ScZr4In (Cmmm), (010) surface, 21.2 Å film | WC (remark: doubtful: it includes the strain energy of another functional's geometry) | surface energy 1.99 J/m²
PdCu₈, slab cut parallel to the (100) plane, ~12 Å thick ({110} of the parent cubic lattice), outermost Cu replaced by Zn | HSE06 | work function 3.90 eV
Zr₄GaPN₂ (P-6m2) | HSE06 | density of states within about 0.4 eV of the Fermi level 0.247 states/eV per atom
PbCd₃S₄(010) (Cm), 10.5 Å thick film | LDA (remark: doubtful: it includes the strain energy of another functional's geometry) | surface energy 0.43 J/m²